Calculated properties

Task: estimate the HISS result for MoWIrCu (F222).
Answer: electronic DOS in a window of about ±0.4 eV centered on the Fermi energy 0.607 states/eV per atom, frequency of the highest optical mode at Γ in the computed cell 248.6 cm⁻¹ and mixing energy relative to W2IrCu and Mo2IrCu in the I4/mmm structure -13.11 meV per atom

Task: estimate the r2SCAN+rVV10 result for Mg2Pt2Ga (#12).
Answer: electronic DOS in a window of about ±0.4 eV centered on the Fermi energy 0.304 states/eV per atom